[vdW-DF-cx] delta-ZnCl2, -1.6% uniaxial strain parallel to [010]: theoretical bandgap energy = 4.46 eV
[r2SCAN] L21-TiNi2Al: average DOS within approximately ±0.2 eV of the Fermi level = 0.811 states/eV per atom, avg. Fermi velocity vF = 3.260 10⁵ m/s
[PBEsol] NaYbS2 (R-3m), using the NaYbSe2 cell parameters (remark: without LO-TO splitting): highest-frequency Γ mode without LO–TO splitting = 253 cm-1
[PBE] Sn2GeSi (R3m), -1.2% uniaxial strain parallel to [11-20]: volume = 28.8 Å3/atom
[PET-OMat-S (machine-learned potential)] zinc-blende NiN: B0 = 208 GPa
[PBE] CO2 (C2/c): electron band mass = 1.09 m0
[PET-OMat-S (machine-learned potential)] MgGePb2N4 (Aem2): formation energy = 0.17 eV atom⁻¹
[PBE] Mg4ZrN4 (P-43m), (001)-plane biaxial strain: +1.5%: mass per unit volume = 3.299 g/cc, avg. NN distance rNN = 2.134 Å, smallest first-neighbour distance of nitrogen = 2.118 Å, maximum first-shell N–neighbour separation r_max = 2.190 Å, lattice strain perpendicular to the (001) planes = -0.988 %
[PBE+D4] CsNaF2 (R-3m): volume = 20.2 Å3/atom
[HSE06@PBE] Zn2SSe (P-4m2), (001)-plane biaxial strain: +1%: theoretical bandgap energy = 2.49 eV
[r2SCAN] Al6P2As3Sb (Cm), +1.6% uniaxial strain parallel to [001]: electron band mass = 0.32 m0
[vdW-DF2] Li3Cd (Fm-3m): elastic stiffness constant C44 = 22.84 GPa, Poisson's ratio (Voigt–Reuss–Hill average) = 0.366
[PBE+rVV10L] 1T-SnSSe (remark: doubtful: it includes the strain energy of another functional's geometry): formation energy = -0.39 eV atom⁻¹
[PET-OMat-S (machine-learned potential)] BaTl2 (P6/mmm): volume = 35.9 Å3/atom
[r2SCAN] BaSrTi2O6 (Pmm2), under 3 GPa (remark: doubtful): hole eff. mass (directional harmonic avg.) = 1.181 m0
[r2SCAN] FeNi2 (I4/mmm): volume = 10.9 Å3/atom